First-principles data

ωB97X-D3(BJ) gives gaseous InMe(AsH3)⁻ (doublet, anion of: (arsine)(methyl)indium) (remark: more diffuse functions might bind the anion more) a Hirshfeld atomic charge of In of -0.47 e, a methyl ligand Hirshfeld charge q(Me) of -0.43 e, a Hirshfeld charge on the arsine ligand of -0.10 e, an In Hirshfeld spin population of 0.74, an integrated Hirshfeld spin density on the methyl group of 0.06 and a Hirshfeld spin population on the arsine ligand of 0.20. PW6B95-D3(BJ)//ωB97X-D3(BJ) predicts that the reactant complex of the gas-phase reaction HfCpCl3 + HOSiH2OSiH2OH → Hf(OSiH2OSiH2OH)Cl3 + CpH (singlet; path: direct proton transfer from the second OH; second reactant: a molecular model of a pair of neighbouring silanols; surface modeled: silica) (remark: not checked against measurements) has a relative enthalpy at 298 K (vs. separated reactants) of -98.4 kJ mol⁻¹. HISS gives V_O near the Al2SiO5/GaN(0001) interface (5.0 Å into the amorphous Al2SiO5 from interface 1, the Ga face, (0001), of GaN against Al2SiO5, total charge +1, reaction: H in the O vacancy → the vacancy + H on a nearby anion) (remark: one path at one site in one model; the products have a lower arrangement; not checked against measurements) a reverse energy barrier of 0.59 eV and an energy of reaction (final minus initial state) of 2.06 eV. r²SCAN on HSE06 geometries gives a vacancy–N defect pair (VGa–NO) in β-Ga2O3 (C2/m) (charge -1, spin 1/2, on the Ga site with 4 O at a mean 1.84 Å and the O site with 3 Ga at a mean 1.87 Å, about C1 symmetry, nucleus: Ga with 5 O at 1.92 to 2.01 Å and 1 N at 2.12 Å, part of the defect, 2.12 Å from the atom with the most spin) (remark: this charge is never the stable one; the isotropic part lacks core polarization; in a test radical the isotropic part was over 25% off the all-electron value) an A_iso(⁶⁹Ga) of -58.1 MHz and an anisotropic part (A∥ − a_iso)/2 of the ⁶⁹Ga hyperfine interaction of -0.59 MHz. RPBE on r²SCAN+rVV10 geometries predicts that a shorted metal-ferroelectric-metal structure of Pca2_1 Hf0.5Zr0.5O2(001) with W(110) as top and bottom electrodes (8 cation planes thick, ordered alloy, bcc W strained to fit the film, abrupt single-domain model, polarization counted from cubic fluorite, with 1 O added for each outermost cation at its top interface, polarized toward the top interface) (remark: not checked against measurements) has an n-type Schottky barrier shift at the top interface with respect to the stoichiometric case of -0.43 eV. r²SCAN predicts that regular zinc-oxygen bond near the interface of amorphous Al2O3 on amorphous InGaZn4O7 (0.1 Å into the amorphous InGaZn4O7 from interface 2, total charge 0, reaction: Zn-O + H2O → Zn-OH + H-O) (remark: one path at one site in one model; the bonds that change differ from those named; an end point may not be fully relaxed; not checked against measurements) has a relative energy of the initial state (zero: separated neutral site and H2O gas molecule) of 0.14 eV. HSE predicts that a Si-for-N substitution (SiN) in InAl7N8 (Cm) (chemically ordered alloy, 2a site, 4 Al neighbors, mean bond length 1.94 Å) (remark: the host's gap may be too narrow; not checked against measurements) has a (0/+1) defect level above the top of the valence band of 1.94 eV, a (0/+1) defect level below the bottom of the conduction band of 2.61 eV, a (-1/0) defect level above the top of the valence band of 2.62 eV and a (-1/0) defect level below the bottom of the conduction band of 1.93 eV. r²SCAN predicts that a Si interstitial (Si_i) in 4H-SiC (4H, q = -2, Si site (4 × C at 1.88–1.89 Å)) (remark: leaves out electrons in basins with no nucleus) has a q_Bader(Si) averaged over 3 atoms 3.2 Å from the defect center of 2.73 e, a q_Bader(Si) averaged over 2 atoms 3.3 Å from the defect center of 2.75 e, a QTAIM charge of a single C atom 3.6 Å away from the defect centre of -2.71 e, a QTAIM charge of a single C atom 3.7 Å away from the defect centre of -2.73 e and a QTAIM charge of a single C atom 4.7 Å away from the defect centre of -2.76 e. transition-state theory on PBE0-D3(BJ) gives the gas-phase reaction AlCl2(OMe) → AlHCl2 + HCHO (remark: not checked against measurements; the saddle lies below the separated products) a log10 of the high-pressure-limit rate constant in s⁻¹ at 200 °C of -7.2, a log10 of the high-pressure-limit rate constant in s⁻¹ at 300 °C of -3.7 and a log10 of the high-pressure-limit rate constant in s⁻¹ at 400 °C of -1.1. transition-state theory on HSE06-D3(BJ)//r²SCAN+rVV10 gives the reaction O-H* + SiMe3(OEt) → O-SiMe3* + EtOH (first ligand exchange) on SiO2(101) surface (α-cristobalite) bearing 4.9 OH/nm² as single silanols (slab model with a 1.63 nm² lateral cell) (remark: r2SCAN+rVV10 missed its lab check on barriers) a log10(k/s⁻¹) from the adsorbed state at 100 °C of -7.2, a log10(k/s⁻¹) from the adsorbed state at 200 °C of -3.3, a log10(k/s⁻¹) from the adsorbed state at 300 °C of -0.8 and a log10(k/s⁻¹) from the adsorbed state at 400 °C of 1.0. RPBE-D3(0) on r²SCAN+rVV10 geometries predicts that one N2 molecule on free-standing monolayer h-BN with a ten-atom hole (two fused rings) whose 8 rim atoms each carry one H (the relaxed defect's two sides differ, and one is called the upper) (remark: r2SCAN+rVV10 missed its lab check on the few such cases measured) has an adsorption energy (in its physisorption well on the upper side, negative if bound) of -0.126 eV and an adsorption energy (in its physisorption well on the way out below, negative if bound) of -0.166 eV. r²SCAN+rVV10 predicts that pseudomorphic Re on W(110) (remark: this method missed its lab check on wetting) has a per-atom energy of deposited monolayer 1 relative to the unstrained bulk metal (negative if the film wets the substrate) of -0.02 eV, an energy cost per atom of growing monolayer 2 from strain-free bulk metal of 0.19 eV, an energy cost per atom of growing monolayer 3 from strain-free bulk metal of 0.22 eV, a change in surface energy on adding the first monolayer, relative to the bulk metal of -0.04 J m-2, an Eb per atom at 1 ML vs. free atoms (positive = bound) of 7.98 eV and an energy per atom to bury the first monolayer beneath the top substrate layer of 0.26 eV. ωB97X-D3(BJ) gives gaseous AlCl2(hfac) (name: dichloro(hexafluoroacetylacetonato)aluminium) a zero-point energy of 1.978 eV. DD-RSH-CAM predicts that a vanadium-for-Ga substitution in GaAs (remark: this method missed its lab check) has an upper limit of the stable charge-state range of 0.00 e and a lower end of the stable charge-state range of -1 e. optB88-vdW//rev-vdW-DF2 gives cyclo[C(O)CHCHCHCHCHCHCH](ads) + O(ads) → cyclo[C(O)CCHCHCHCHCHCH](ads) + OH(ads) on Cu(111) (remark: the same calculation in rev-vdW-DF2 missed its lab check) an Ea relative to separately adsorbed reactants of 1.13 eV. LAK on r²SCAN geometries predicts that an O atom (bonded to 2 In and 1 Ga at 1.81 to 2.24 Å) in amorphous In-Ga mixed oxide with a molar In-to-Ga ratio of 3:1 (defect-free quenched configuration #2) (remark: such values missed their lab check; a learned potential made the glass) has a C_Q(¹⁷O) of 3.68 MHz.